Simulation summary

| formula | symmetry | case | method | remark | result | measured |
|---|---|---|---|---|---|---|
| monoclinic Pb3SnTi2O9 | #8 | - | LDA | - | lowest optical-branch frequency at the BZ center (negative for an imaginary mode) -44.86 cm-1 | - |
| hexagonal FeSi | #194 | started as wurtzite | PBE | - | density of electronic states g(E) within roughly 0.2 eV on either side of the Fermi level 0.986 states/eV per atom; avg. Fermi velocity v_F 2.906 10⁵ m/s; spin polarization ratio near the Fermi energy -51.91 %; largest local spin magnetic moment μ_spin 1.491 μB | - |
| cubic Sr2HfLaO6 | #225 | - | PW91 | - | density of electronic states g(E) within roughly 0.2 eV on either side of the Fermi level 0.706 states/eV per atom | - |
| tetragonal HfGeO4 | #115 | - | PBE | doubtful | hole effective mass m_h* harmonically averaged over directions 1.679 m0 | - |
| cubic PtNiSi | #216 | - | LDA | - | atomic volume 13.9 Å^3/atom | - |
| trigonal ordered Si0.5Ge0.5 | #156 | +0.75% uniaxial strain along [0001] | SCAN | - | atomic volume 21.4 Å^3/atom | - |
| Nb2AgCu | P4mm | - | PET-MAD-S 1.6 (machine-learned potential) | - | second-order elastic constant C44 54.36 GPa; ν_H 0.409 | - |
| W4MoN5 | P-6m2 | +1% uniaxial strain along [0001] | PET-OMAD-S (machine-learned potential) | - | atomic volume 10.1 Å^3/atom | - |
| ordered WS0.5Se1.5 | - | atomically thin sheet, +2% uniaxial strain in its plane, at right angles to a shortest lattice vector | PBE | - | electron band mass 0.34 m0 | - |
| monoclinic RuO4 | #15 | at 2 GPa | r2SCAN+D3(BJ) | - | electron band mass 2.52 m0 | - |
| CrFeSb2 | P-3m1 | - | LDA | doubtful: the run may have ended in a false, metastable or unconverged electronic or spin state | density of electronic states g(E) within roughly 0.2 eV on either side of the Fermi level 1.904 states/eV per atom; avg. Fermi velocity v_F 1.541 10⁵ m/s; largest local spin magnetic moment μ_spin 0.000 μB | - |
| tetragonal ZrTaCoSi2 | #119 | -1% biaxial strain in the (001) plane | PBE | - | density of electronic states g(E) within roughly 0.2 eV on either side of the Fermi level 0.676 states/eV per atom; spin polarization ratio near the Fermi energy 1.23 %; largest local spin magnetic moment μ_spin 1.121 μB; strain-induced change in total energy 2.676 meV atom⁻¹; mean in-plane stress σ_∥ (positive = tensile) -2.616 GPa | - |
| ZrNb3Si2Ge2 | Pmm2 | +1.6% biaxial strain in the (001) plane | PBEsol | doubtful | strain-induced change in total energy 8.602 meV atom⁻¹ | - |
| trigonal ordered Hg0.5Zn0.5S | #156 | - | PBEsol | - | formation energy from the elements -0.49 eV atom⁻¹ | - |
| W2MoSi6 | C222 | +4.5% uniaxial strain along [100] | HSE06 | - | calculated direct band gap 0.930 eV | - |
| rhombohedral TaCu | #166 | - | r2SCAN | - | density of electronic states g(E) within roughly 0.2 eV on either side of the Fermi level 0.722 states/eV per atom; avg. Fermi velocity v_F 5.596 10⁵ m/s | - |
| orthorhombic CdHgPBr | #25 | at 6 GPa | SevenNet-l3i5 (machine-learned potential) | doubtful: it relaxed to a cell whose proportions differ from the given one's by over 8% | atomic volume 27.0 Å^3/atom | - |
| monoclinic ordered Zr0.25Ti0.75Si0.5Ge0.5 | #6 | - | r2SCAN | - | atomic volume 16.1 Å^3/atom | - |
| rhombohedral VNiSi4 | #166 | - | PBEsol | - | formation energy from the elements -0.30 eV atom⁻¹ | - |
| cubic K2CuBiI6 | #225 | - | r2SCAN+D3(BJ) | - | hole effective mass m_h* harmonically averaged over directions 0.344 m0 | - |
| hexagonal TiCoGe | #189 | -1.5% biaxial strain in the (0001) plane | PBE | - | net magnetic moment μ 0.04 μB per atom | - |
| zinc blende AlP | #216 | +2% biaxial strain in the (001) plane | PBE+D3 | - | average ε_∞ 8.170; mean long-wavelength refractive index 2.858; Δn (n_e − n_o) -0.037 | unstrained AlP (F-43m): electronic permittivity = 7.56, refractive index = 2.85 (at 630 nm) |
| Ta2S5 | Cmmm | at 1.5 GPa | r2SCAN | - | atomic volume 24.1 Å^3/atom | - |
| Ru2GeSi | P21/m | - | PBE | doubtful: it includes the strain energy of another functional's geometry | formation energy from the elements -0.37 eV atom⁻¹ | - |